{"formula": "Ag", "sg": "Fm-3m", "case": "Sn on Ag's site next to a vacancy of Ag, in the lowest form on its migration path", "xc": "r2SCAN", "remark": "a rival form or path lies close; the same calculation in PBEsol missed its lab check", "minimum principal component of the elastic dipole tensor (positive = expansive) [eV]": -0.1, "intermediate eigenvalue of the elastic dipole tensor (positive for lattice expansion) [eV]": 0.1, "largest eigenvalue of the defect force-dipole tensor (positive when the defect expands the lattice) [eV]": 0.4}
{"formula": "wurtzite AlN alloyed with Li and P at 16.7% and 16.7% of the cation sites, respectively", "case": "no applied stress, one quasirandom Al32Li8P8N48 supercell, single-domain homogeneous reversal by way of the h-BN-type structure", "xc": "PBEsol", "remark": "the same calculation in r2SCAN+rVV10 missed its lab check; real films switch at far lower fields", "theoretical intrinsic coercivity from the steepest slope of the polarization-reversal path, forward [MV/cm]": 19.1, "intrinsic coercive field from max. dE/dP along the path, backward switching [MV/cm]": 22.5}
{"formula": "formation of surface-bound cyclopentadiene (C5H6) and H from adsorbed cyclo[CH2CH2CHCHCH] on the Si termination of Mo5Si3(110)", "xc": "rev-vdW-DF2", "remark": "this method missed its lab check", "intrinsic activation energy of the surface step, from the adsorbed reactant [eV]": 0.52}
{"formula": "the reaction MoCp(CO)2(NO)* → MoCp(CO)(NO)* + CO* on Mo(321) precovered with 10.8 NH per nm²", "case": "1.67 nm² cell", "xc": "harmonic transition-state theory on r2SCAN+rVV10//rev-vdW-DF2", "remark": "the same calculation in rev-vdW-DF2 missed its lab check on clean surfaces' barriers; the surface itself rearranges; an adsorbed state may be short-lived; it may split as it lands; the saddle has no imaginary mode on a rigid slab; an earlier saddle may be higher; may be too fast, as any rise to the separated fragments isn't counted", "log10 of the forward rate constant in s⁻¹ at 200 °C": 13.0, "log10 of the forward rate constant in s⁻¹ at 300 °C": 13.1, "log10 of the forward rate constant in s⁻¹ at 400 °C": 13.1}
{"formula": "reaction Al(CH3CH(CH2)CH3)2(Cp)* → Al(CH3CH(CH2)CH3)(Cp)* + CH3CH(CH2)CH3* on Al/Cu-terminated η2-CuAl(001) (axes b < c < a)", "xc": "RPBE//rev-vdW-DF2", "remark": "the top lies below the separated reactants or products", "energy of the activated complex relative to the reactant in the gas phase [eV]": 0.35}
{"formula": "(001)-oriented polar orthorhombic Hf0.5Zr0.5O2 (space group Pca2_1) between short-circuited (110)-oriented tungsten electrodes", "case": "8 cation planes thick, ordered alloy, bcc W strained to fit the film, abrupt single-domain model, polarization counted from cubic fluorite, with Ru in place of the metal of the electrode's first plane at its top interface, at the top electrode", "xc": "LDA on r2SCAN+rVV10 geometries", "remark": "the same calculation in r2SCAN+rVV10 missed its lab check; an electrode reconstructed; includes any change in the interface's bonding", "change in electron Schottky barrier height on polarization reversal (P away from minus toward the electrode) [eV]": -0.49}
{"formula": "O interstitial in 4:2:3 (In:Ga:Zn) amorphous In-Ga-Zn oxide", "case": "charge -1, with O bonded to Zn at 1.98 Å, In at 2.20 Å, In at 2.35 Å, In at 2.51 Å", "xc": "r2SCAN", "remark": "a learned potential made the glass", "Bader charge q_Bader of that O [e]": -1.04}
{"formula": "acetic acid adsorbed on chlorinated α-Al2O3(0001), with 5.1 terminal Cl and 5.1 bridging OH per nm²", "case": "associative (non-dissociative) adsorption at 0.73 nm⁻²", "xc": "r2SCAN+rVV10", "deformation energy of the substrate [eV]": 1.00, "ΔE_def of the adsorbate [eV]": 0.21, "interaction term of the adsorption energy, with adsorbate and surface in their deformed geometries [eV]": -2.38, "nonlocal correlation contribution to the adsorption energy (dispersion) [eV]": -0.32}
{"formula": "amorphous In-Ga-Zn oxide (In:Ga:Zn = 5:1:6)", "case": "Zn atom (bonded to 4 O; 2.53 Å from the defect) at interstitial H (charge -1; as H on metal; nearest metals Zn at 1.7 Å, Zn at 1.9 Å, In at 2.3 Å, Zn at 2.5 Å and Zn at 3.1 Å)", "xc": "r2SCAN", "remark": "such values missed their lab check; a learned potential made the glass; usually not the lowest form at this charge; includes a lasting rearrangement of the glass", "⁶⁷Zn NMR quadrupolar coupling parameter C_Q [MHz]": -16.5, "quadrupolar asymmetry": 0.42}
{"formula": "hydroxylated wurtzite ZnO(0001), with 5.6 bridging OH per nm²", "case": "C atom (bonded to 3 H and N; C-N 1.46 Å; one of 4 alike) of intact adsorbed Hf(NMe2)4, coverage 0.92 per nm²", "xc": "r2SCAN ΔSCF on r2SCAN+rVV10 geometries", "remark": "its lab check passed, but had no case like this; the slab has an unscreened polarization field; the slab's own field lowers the top's lines by roughly 0.2 eV against the substrate's; a bond of the surface opens", "E_B(C 1s) (adsorbate-free surface E_vac = 0, calibrated to one experimental line) [eV]": 288.53}
{"formula": "borosilicate glass (BSG) with 4 B atoms per 15 Si atoms (Si30B8O72 cell)", "case": "reaction B-O + HCl → B-Cl + H-O of one molecule with one B-O bond, in the pre-reaction complex at a representative 1.36 Å B–O bond, attacked B coordinated by 3 O, leaving O by 1 B and 1 Si at 143° to the bond", "xc": "r2SCAN+rVV10", "remark": "the glass is a bond-switching model", "q_Bader(attacked B) [e]": 2.44, "Bader effective charge of the departing O atom [e]": -1.64, "net Bader charge on the reacting molecule's Cl [e]": -0.32, "transferred-H Bader charge [e]": 0.33}
{"formula": "CH3C(C)NC adsorbed on the AlCl-precovered (3.3 nm⁻²), Al/Co-terminated CoAl(110) surface", "case": "lateral cell area: 0.91 nm²", "xc": "r2SCAN+rVV10//rev-vdW-DF2", "remark": "the same calculation in rev-vdW-DF2 missed its lab check on clean surfaces; the slab's lower magnetic state isn't used", "reaction energy to form it from the gases CH4, NH3 and H2 [eV]": 4.90}
{"formula": "α-quartz silica", "case": "Hf-for-Si substitution adjacent to a F-for-O substitution (Hf_Si–F_O), net magnetization 0 μB (q = +1), 1 μB (q = 0), metastable geometry for q = +1", "xc": "HSE06", "remark": "it has rearranged away from the named sites; one charge is never the lowest (negative U); from an extrapolated curve; such values missed their lab check", "Franck–Condon energy E_FC in final charge state 0, from the ground-state geometry of initial charge state +1 [eV]": 3.56}
{"formula": "CF2 on the 2×1 reconstructed Si(100) surface terminated by one Br per dimer atom", "case": "associative (non-dissociative) adsorption at 0.85 nm⁻²", "xc": "r2SCAN+rVV10", "remark": "at best metastable, as a reacted form is lower in r2SCAN+rVV10", "deformation energy of the substrate [eV]": 0.00, "ΔE_def of the adsorbate [eV]": 0.00, "interaction term of the adsorption energy, with adsorbate and surface in their deformed geometries [eV]": -0.17, "nonlocal correlation contribution to the adsorption energy (dispersion) [eV]": -0.10, "change in zero-point vibrational energy on adsorption [eV]": 0.02, "largest harmonic wavenumber of the adsorbed species [cm-1]": 1205}
{"formula": "baddeleyite (zirconium dioxide)", "case": "Si-for-Zr substitution adjacent to a Nb-for-Zr substitution (Si_Zr–Nb_Zr), charge 0, spin 1/2, about C1 symmetry, nucleus: Zr with 7 O at 2.03 to 2.36 Å, 3.5 Å from the atom with the most spin", "xc": "r2SCAN on HSE06 geometries", "site spin magnetisation (Voronoi-cell integration) [electrons]": 0.005}
{"formula": "(0001)-oriented β-Si3N4 with 6.0 NH2 and 6.0 NH surface species per nm²", "case": "band of the Hf-N stretch of N bonded to two C and Hf (mixed with the rock of CH3 bonded to N; one mode per cell) at the reacting site before the step N-Hf(NH2)(NMe2)2* + NH3 → N-Hf(NH2)2(NMe2)* + HNMe2 (earlier: Hf(NMe2)4 binds at N-H and loses NMe2 as HNMe2, then NH3 replaces the grafted group's NMe2 with NH2, releasing HNMe2), A_cell = 1.5 nm²", "xc": "rev-vdW-DF2", "mean bond distance of the stretching bonds [Å]": 2.065}